DFT results

With transition-state theory on HSE06-D3(BJ)//r²SCAN+rVV10, we obtain for the reaction O-H* + Ru(EtCp)2 → O-Ru(EtCp)* + EtCpH (Ru(EtCp)2 = bis(ethylcyclopentadienyl)ruthenium) at a full inhibitor layer of CF3COOH (bound by CF3COOH + OH* → C2O2F3* + H2O; 3.4 per nm²) on non-crystalline SiO2 with 4.1 surface OH groups per square nanometer (1.45 nm² slab cell, gas phase at 10 Pa) (remark: not checked against measurements; a higher saddle may lie on the way; crowded by its periodic images; from a constrained structure, not a true saddle; one patch of a glass that a learned potential made; the separated products may be too high; the slab has a lower form; with estimated vibrations) a log10 of the site-normalised net rate (s⁻¹) at 150 °C, parallel reactions not considered of -44.4, a log10 of the site-normalised net rate (s⁻¹) at 250 °C, parallel reactions not considered of -36.5 and a log10 of the site-normalised net rate (s⁻¹) at 350 °C, parallel reactions not considered of -31.2.